DFT results

Pt3NiGeSi3 (Pm) was studied in PET-OMat-S (machine-learned potential), where its V/N equals 15 Å^3/atom.
Within PBE+U, BaCr₂Ni₂O₈ (No. 1) is found to have a V/N of 13 Å^3/atom.